Calculated properties

When PbBi2RuO6 [Pmm2] (P = 4 GPa) is calculated with r²SCAN, the mean atomic volume is 15.3 A^3/atom.

When In3GaSe4 [Cmmm] is calculated with GGA-PBE (remark: doubtful: it includes the strain energy of another functional's geometry), the E_form is -0.40 eV atom⁻¹.